AlIn3P4 (space group R-3m), (11-20)-oriented surface, 3.8 Å thick film by r²SCAN => ionization potential 4.8 eV
SiO2 (space group R32), (10-10) surface, 4.6 Å film by HSE06@PBE => ionization potential 8.4 eV [experiment: SiO2 (amorphous): ionisation energy 9.4 eV]
GeS2 (space group Fdd2), (100)-oriented surface, 6.4 Å thick film by N12-SX => ionization potential 6.0 eV
AsP3, tellurium dopant on an arsenic site in a sheet, site fraction 1/12 by TASK (remark: doubtful) => ionization potential 5.0 eV
NbNaK2Se4 (space group I-42m), (100)-oriented surface, 12.0 Å thick film by PBEsol => ionization potential 5.6 eV
AgHg2InS4 (space group Cm), (010) surface, 4.1 Å film by r²SCAN => ionization potential 6.1 eV
Bi5SbSe2Te7 (space group Cm), two-dimensional structure, 2 monolayers by LDA => ionization potential 5.1 eV
Cd5Se4Te (space group I-4), (100) surface, 14.6 Å film by HSE06 => ionization potential 6.0 eV